| formula | symmetry | method | calculated VBM–CBM gap [eV] |
|---|---|---|---|
| HfZr5N4 | C2/m | HSE06 | 0.00 |
| C3H8O6P2Zn | P21/c | HSE06 | 7.07 |
| Li3YI6 | C2 | HSE06 | 4.06 |
| Y4AgSe3 | Cmmm | r2SCAN | 0.00 |